Simulation summary

We ran Meep, on r²SCAN with the gap of HSE06 on Sc2PbSe4 in R-3m (gap: HSE06, wavelength: 365, period: 100, width: 30, height: 150) and found that its polarization extinction ratio (PER) of the wire grid at 365 nm is 47.4 dB and its wire-grid transmittance T at λ = 365 nm is 55 %.
We ran r2SCAN on samarium metaborate in Pca21 and found that its ρ_calc is 5.38 g/cm^3 and its decomposition energy ΔEd (compound minus competing phases) is 26 meV atom⁻¹.
We ran rev-vdW-DF2 on BaZnOSe in R3m and found that its total magnetic moment per atom is 0.0 Bohr magnetons per atom.
We ran r²SCAN+U on Ta2Cu3O8 in P-1 and found that its ΔHf is -2.1 eV per atom.